formula & symmetry & case & method & result & lab value \\
\hline
potassium tantalum oxide K2Ta2O5 & P4_2/mmc & - & DFT-r2SCAN & magnetization M 0.0 μB per atom & - \\
Li-Co-Al compound LiCoAl2 & Fm-3m & - & DFT-PBEsol & average volume per atom 12 Å3/atom & - \\
Cs4TiGeO6 & Cmc2_1 & - & r2SCAN+rVV10 & E_f -2.3 eV atom⁻¹ & - \\
Sr2Mg3CdAs4 & Cm & - & r2SCAN+rVV10 & crystal density 4.40 g/cm^3; energy relative to competing phases -4 meV per atom; cohesive energy of the solid 3.36 eV atom⁻¹ & - \\
Ge2TeSe & R-3m & - & HSE06+D3 & E_f -0.1 eV atom⁻¹ & - \\
K4Ge2SiTe6 & P-1 & - & DFT-r2SCAN & E_f -0.7 eV atom⁻¹ & - \\
Rb2WN2F2 & Fmm2 & - & DFT-r2SCAN & E_f -1.6 eV atom⁻¹ & - \\
Zn4TeS3 & P-43m & - & DFT-r2SCAN & ε_∞ 6.08; lowest Γ-point optical vibrational wavenumber 78 cm⁻¹; highest Γ-point phonon frequency including LO–TO splitting 317 cm⁻¹; dielectric factor 1/ε∞ − 1/ε0 in the Fröhlich coupling 0.0581 & - \\
Hf-Ti-Ru compound HfTiRu2 & P4/mmm & - & DFT-r2SCAN & computed VBM–CBM gap 0.0 eV & - \\
indium titanium nitride InTi4N3 & P6_3/mmc & - & DFT-r2SCAN & magnetization M 0.0 μB per atom & - \\
CaB2O4 & Pbcn & - & DFT-HSE06 & computed minimum vertical gap between the valence and conduction bands 7.21 eV; crystal density 2.67 g/cm^3; energy relative to competing phases 24 meV per atom & density = 2.702 g/cm³ (I) \\
niobium nickel boride NbNiB2 & Pnma & element: Ni & r2SCAN, harmonic & lowest Γ-point optical phonon frequency (r2SCAN, negative if imaginary) 142 cm⁻¹; highest zone-centre mode frequency from r²SCAN, neglecting LO–TO splitting 737 cm⁻¹; lowest wavenumber of the cell-doubling phonons calculated with r2SCAN (negative if imaginary) 87 cm⁻¹; wavenumber of the largest imaginary mode at the r²SCAN level (written as negative, 0 if absent) 0 cm⁻¹; ω_max (r2SCAN) 752 cm⁻¹; average phonon frequency (r2SCAN) 404 cm⁻¹ & - \\
Hg2GeSe2S2 & P2_1 & - & DD-r2SCANH with spin-orbit coupling & computed VBM–CBM gap 1.7 eV & - \\
rubidium sodium bismuth bromide Rb2NaBiBr6 & Fm-3m & - & DFT-HSE06 & computed minimum vertical gap between the valence and conduction bands 4.11 eV & - \\
strontium copper silicide SrCuSi & P-6m2 & - & r2SCAN, for the best-conducting or the mean polarisation & ħω at interband Im ε = 1 (best-conducting or mean polarization) 0.43 eV; lowest plasmon energy for the most conductive or the average polarisation 3.09 eV & - \\
zinc-blende GaSb & F-43m & - & r2SCAN+rVV10 & crystal density 5.59 g/cm^3; energy relative to competing phases -206 meV per atom; cohesive energy of the solid 3.12 eV atom⁻¹ & density = 5.6137 g/cm³ (single crystal, 298 K), cohesive energy = 3 eV per atom (zincblende) \\
beta-K2Te2 & - & - & r2SCAN, of the electrons alone, at long wavelengths & double refraction 0.534; refraction index 2.154 & - \\
yttrium cadmium indium sulfide YCd2InS4 & P-3m1 & - & a calculation of effective masses (r2SCAN on HSE06's structure, without spin-orbit coupling) & minimum eigenvalue of the hole effective-mass tensor 0.84 m_e; highest hole effective mass in any crystal direction 1.27 m_e; energy separation between the highest and second-highest valence bands at the VBM k-point 1.15 eV; smallest splitting between the lowest and next conduction bands near the conduction band minimum 1.43 eV; minimum same-k energy spacing between the topmost valence band and the next near the valence band maximum in r²SCAN 0.85 eV & - \\
Zr4ON4 & I4/m & - & DFT-r2SCAN & average volume per atom 13 Å3/atom & - \\
Pd6Sb2As & P-62m & - & DFT-r2SCAN & crystal density 10.37 g/cm^3; energy relative to competing phases 46 meV per atom; cohesive energy of the solid 4.00 eV atom⁻¹; electronic DOS g(E_F) 0.57 per eV per atom & - \\
NaSbS2 & Cc & - & r2SCAN+rVV10, averaged at 300 K & mean hole effective mass m_h* 0.55 m_e & - \\
sodium lead lanthanum fluoride NaPbLaF6 & P3 & - & r2SCAN with spin-orbit coupling & CBM spin splitting (r2SCAN) 202 meV; r2SCAN spin splitting at the valence band maximum 0.000 meV; valence-band-edge Rashba constant calculated with r²SCAN 0.00 eV Å; ΔE_valley (VBM, r2SCAN) 0.000 meV & - \\
ThSn4Sb5 & R-3m & - & DFT-r2SCAN & magnetization M 0.0 μB per atom & - \\
beryllium molybdenum oxide BeMoO4 & I-4 & - & r2SCAN, of the electrons alone, at long wavelengths & refraction index 1.587; double refraction 0.001 & - \\